crystal	system	theory	remark	result
Si dangling bond with three Si back-bonds in the near-interface region of Si(001) covered by HfSiO$_4$	0.6 Å into the Si from interface 1, the upper (001) face of Si against HfSiO4, total charge 0, reaction: among the atoms of Si• + HCl, a step that breaks Cl-H and forms Si-H	r2SCAN+rVV10	one path at one site in one model; not checked against measurements	relative energy of the initial state (zero: separated neutral dangling bond and HCl gas molecule) 0.13 eV
C₃≡Si• centre near the nitrided SiO$_2$/4H-SiC interfaces on the polar faces	0.7 Å into the 4H-SiC from interface 1, the Si face, (0001), of 4H-SiC against nitrided SiO2, total charge 0, reaction: Si• + HCl → Si-Cl + H	r²SCAN	one path at one site in one model; not checked against measurements	relative energy of the initial state (zero: separated neutral dangling bond and HCl gas molecule) 0.72 eV; E$_{TS}$ relative to neutral DB + HCl(g) 0.88 eV; relative energy of the final state (zero: separated neutral dangling bond and HCl gas molecule) 0.28 eV; reaction energy ΔE$_r$ with non-interacting reactants and non-interacting products 0.27 eV